## hexagonal TiMgB4 (No. 191), carbon replacing boron (C(B)), 25% C
LDA results
D(E) averaged from about 0.4 eV below to about 0.4 eV above EF: 0.246 states/eV per atom